Computed values

the silicon ditelluride (0001) surface (space group P-3m1) was studied in vdW-DF-cx, where its γ_surf equals 0.19 J/m².
Within r2SCAN, the Ga12PdY4 (110) surface (space group Im-3m) is found to have a γ_surf of 1.11 J/m².
the Sn2YLuBaSe (001) surface (space group Pmmn) was studied in LDA, where its γ_surf equals 0.38 J/m².
the BiLuNa2Te4 (100) surface (space group Imma) was studied in r2SCAN+rVV10, where its γ_surf equals 0.50 J/m².
the Ni4ScAs2 (210) surface (space group P4_2/mnm) (no spin) was studied in r2SCAN, where its γ_surf equals 1.59 J/m².
Experiment gives the (110) surface of Si (Fd-3m) a surface energy of 1.81 J/m² (single crystal, (110) face, double cantilever beam). the silicon (110) surface was studied in r2SCAN, where its γ_surf equals 1.73 J/m².
the CuRb2SbSe4 (301) surface (space group I-4) was studied in r2SCAN (remark: may be polar), where its γ_surf equals 0.26 J/m².
Within PBEsol, the ordered CuSe0.5S0.5 (100) surface (space group I-42d) is found to have a γ_surf of 0.42 J/m².
the Al2Ba6Te3O18 (110) surface (space group Immm) was studied in r2SCAN, where its γ_surf equals 0.84 J/m².
the orthorhombic bismuth fluoride (010) surface was studied in r2SCAN, where its γ_surf equals 0.53 J/m².
the In2RhMg (021) surface (space group Cmcm) was studied in r2SCAN, where its γ_surf equals 0.97 J/m².
the ordered CsSn0.5Ge0.5Br3 (01-12) surface (space group R3) was studied in r2SCAN+rVV10, where its γ_surf equals 0.21 J/m².
Within r2SCAN, the K3BaC4N5O3 (100) surface (space group P1) is found to have a γ_surf of 0.30 J/m².
Within r2SCAN, the YB2C (001) surface (space group Pbam) is found to have a γ_surf of 2.21 J/m².
the Hf2CsTe3 (10-10) surface (space group P-6m2) was studied in r2SCAN, where its γ_surf equals 0.36 J/m².
the Al2HfGe (101) surface (space group I4/mmm) was studied in r2SCAN, where its γ_surf equals 1.34 J/m².